MgCu2SiSTe3 (Cm), Sb substituting for Te (site 1 of 2), 1 in 12; hybrid DFT (HSE06) (remark: doubtful: it includes the strain energy of another functional's geometry); ΔE_sub 1.74 eV
wurtzite magnesium telluride (P6₃mc), titanium substitutional on magnesium, 1 in 24; DFT (PBEsol); ΔE_sub 1.89 eV
Ge₃Si₂ (Imm2), aluminum substitutional on silicon (site 2 of 4), 1 in 20; DFT (PBEsol); ΔE_sub 0.46 eV
Rh₂SrP₂ (P3₂21), iridium substitutional on rhodium (site 2 of 2), 1 in 12; DFT (r2SCAN); ΔE_sub 0.11 eV